## LuBi3O6 (space group No. 148)
r²SCAN results
shear modulus μ: 35 GPa
Young's modulus of elasticity: 87 GPa

## YMnB2 (space group Pnma)
r²SCAN results
shear modulus μ: 112 GPa
Young's modulus of elasticity: 256 GPa

## ScGa3Al2 (space group No. 123)
r²SCAN results
shear modulus μ: 18 GPa
Young's modulus of elasticity: 50 GPa

## Zn7MnV16O48 (space group No. 12)
r²SCAN results
shear modulus μ: 38 GPa
Young's modulus of elasticity: 94 GPa

## SrAl2Te4 (space group No. 97)
r2SCAN+rVV10 results
shear modulus μ: 18 GPa
Young's modulus of elasticity: 45 GPa

## CaF2-type PtGa2
r²SCAN results
shear modulus μ: 23.4 GPa
Young's modulus of elasticity: 66.3 GPa

## BiO2 (bismuth dioxide) (space group No. 14)
r²SCAN results
shear modulus μ: 37 GPa
Young's modulus of elasticity: 98 GPa

## ScO2 (scandium dioxide) (space group No. 12)
r²SCAN results
shear modulus μ: 95 GPa
Young's modulus of elasticity: 244 GPa

## KPt4Si4 (space group No. 97)
r²SCAN results
shear modulus μ: 29 GPa
Young's modulus of elasticity: 82 GPa

## eta-manganese(II) nitride
r²SCAN results
shear modulus μ: 93 GPa
Young's modulus of elasticity: 229 GPa

## Cu11Mg2BeInSn5Te20 (space group No. 82)
r2SCAN+rVV10 results
shear modulus μ: 21 GPa
Young's modulus of elasticity: 56 GPa

## Bi2HgO4 (space group No. 14)
r2SCAN+rVV10 results
shear modulus μ: 14 GPa
Young's modulus of elasticity: 36 GPa

## CaZrTeO6 (space group No. 149)
r²SCAN results
shear modulus μ: 50 GPa
Young's modulus of elasticity: 129 GPa

## GeSe (germanium selenide) (space group No. 63)
r2SCAN+D4 results
shear modulus μ: 17 GPa
Young's modulus of elasticity: 43 GPa

## Ba2Nb4O7 (space group P4/mmm)
r²SCAN results
shear modulus μ: 83 GPa
Young's modulus of elasticity: 213 GPa

## Re2O7 (rhenium(VII) oxide) (space group No. 148)
r²SCAN results
shear modulus μ: 10 GPa
Young's modulus of elasticity: 23 GPa

## Ni3SiP12 (space group R-3)
r²SCAN results
shear modulus μ: 84 GPa
Young's modulus of elasticity: 203 GPa

## La3Pd12ThS16 (space group No. 202)
r²SCAN results
shear modulus μ: 36 GPa
Young's modulus of elasticity: 98 GPa

## EuHf17(CN2)9N17F (space group No. 156)
r²SCAN results
shear modulus μ: 33 GPa
Young's modulus of elasticity: 92 GPa

## Sr3MgCdAs2Se2 (space group No. 186)
r2SCAN+rVV10 results
shear modulus μ: 33 GPa
Young's modulus of elasticity: 81 GPa

## ZrGeSi (space group Cmcm)
r²SCAN results
shear modulus μ: 89 GPa
Young's modulus of elasticity: 215 GPa

## Mg24Zn4CrV3O32 (space group No. 12)
r2SCAN+U results
shear modulus μ: 111 GPa
Young's modulus of elasticity: 274 GPa

## Th3Pt5 (space group No. 189)
r²SCAN results
shear modulus μ: 41 GPa
Young's modulus of elasticity: 112 GPa

## 9R-silicon
r²SCAN results
shear modulus μ: 68 GPa
Young's modulus of elasticity: 165 GPa
observed: Si (Fd-3m): shear modulus = 66.6 GPa (isotropic aggregate from single-crystal data), Young's modulus = 165 GPa (bulk)